Calculated properties

| crystal | symmetry | theory | remark | result |
|---|---|---|---|---|
| Hf3Ge2P | Immm | r2SCAN meta-GGA | - | electrons per atom (filled shells, P 3p) 3.8; band centre from the Fermi level (filled shells, P 3p) -4.31 eV |
| tetragonal YV₂Ir₂ | I4/mmm | r2SCAN meta-GGA | With all its spins parallel, the crystal lies 7.7 meV per spin above this order in r2SCAN, which is far less than in the model. So its spins don't follow the model, and none of these values can be relied on | Neel temperature 179 K; mean field temperature 302 K; Curie Weiss temperature -103 K; magnon bandwidth 354 meV; fastest magnon speed 55 km/s |
| monoclinic Cs₇Cu₆F₁₉ | P2₁/c | r2SCAN meta-GGA | - | energy above hull 1 meV/atom; cohesive energy 3.79 eV/atom; density 4.90 g/cm³ |
| tetragonal Sr₂GaTaO₆ | I4/m | HSE06 hybrid DFT | - | calculated least direct gap 5.69 eV; calculated band gap with spin-orbit coupling 5.59 eV; calculated least direct gap with spin-orbit coupling 5.59 eV |